Calculated properties

According to r²SCAN+SOC, the (100) surface of Pd4Au2Cu5 (C2/m) (12.8 Å film) (remark: doubtful: it includes the strain energy of another functional's geometry) has a surface formation energy of 1.69 J/m2.
According to DFT (PBEsol), the (001) surface of VNbO4 (I41/a) (12.6 Å film) (remark: doubtful: the cells may differ in a second way, such as a distortion that only some of them made, so their differences needn't come from the stated change) has a surface formation energy of 0.45 J/m2.
At the SevenNet-l3i5 (machine-learned potential) level, a (11-20)-oriented surface of Ti<sub>4</sub>SnN<sub>2</sub>O (#187) (slab thickness = 4.6 Å) shows a surface formation energy of 1.48 J/m2.
According to DFT (PBEsol), the (100) surface of SrMnIrP2 (I-4m2) (7.9 Å film) has a surface formation energy of 1.44 J/m2.
According to PET-OMat-S (machine-learned potential), a (110)-oriented surface of VCrIrSi (#216) (slab thickness = 6.2 Å) has a surface formation energy of 2.07 J/m2.
At the r²SCAN+rVV10 level, a (110)-oriented surface of VW<sub>8</sub> (#139) (slab thickness = 13.3 Å) shows a surface formation energy of 3.84 J/m2.
According to WC, a (001)-oriented surface of Cu<sub>8</sub>Sn (#139) (slab thickness = 5.6 Å) (remark: doubtful: it includes the strain energy of another functional's geometry) has a surface formation energy of 1.81 J/m2.
According to r2SCAN meta-GGA, the (10-10) surface of Hf3Ti3Ge2Si (P-62m) (12.1 Å film) has a surface formation energy of 2.35 J/m2.
According to DFT (PBEsol), the (001) surface of ZrPtPd2 (Cmcm) (6.9 Å film) has a surface formation energy of 1.82 J/m2.
According to r2SCAN meta-GGA, the (110) surface of CoB (Pnma) (3.9 Å film) (remark: doubtful: it includes the strain energy of another functional's geometry) has a surface formation energy of 2.68 J/m2.
At the HSE06 hybrid DFT level, a (110)-oriented surface of Ta<sub>3</sub>Nb<sub>4</sub>Rh (#123) (slab thickness = 9.2 Å) (remark: doubtful: it includes the strain energy of another functional's geometry) shows a surface formation energy of 2.47 J/m2.
At the vdW-DF3-opt1 level, a (101)-oriented surface of ZrRh<sub>5</sub>Al<sub>4</sub> (#123) (slab thickness = 8.7 Å) (remark: doubtful: it includes the strain energy of another functional's geometry) shows a surface formation energy of 2.67 J/m2.
According to MS1, the (100) surface of MgSnN2 (Pna21) (5.9 Å film) (remark: doubtful: it includes the strain energy of another functional's geometry) has a surface formation energy of 1.61 J/m2.
According to DFT (PBEsol), a (001)-oriented surface of rock-salt ScAs (#225) (slab thickness = 10.8 Å) has a surface formation energy of 0.79 J/m2.
At the r²SCAN+SOC level, a (110)-oriented surface of ScZr<sub>4</sub>Cu (#123) (slab thickness = 8.9 Å) (remark: doubtful: it includes the strain energy of another functional's geometry) shows a surface formation energy of 1.55 J/m2.
At the DFT (PBEsol) level, a (001)-oriented surface of Pb<sub>2</sub>O<sub>3</sub> (#62) (slab thickness = 8.8 Å) shows a surface formation energy of 0.66 J/m2.